crystal, space group, theory, remark, formation energy [eV per atom]
Hg2Cd3Te5, "R3m, No. 160", r²SCAN, -, -0.42
CdMg6S7, R3m, PET-MAD-S 1.6+D3(BJ) (machine-learned potential), -, -1.60
Y2Se3, "P21/m, No. 11", LDA, doubtful: it includes the strain energy of another functional's geometry, -1.87
BiIrTi6, "Pm-3, No. 200", r²SCAN, -, -0.38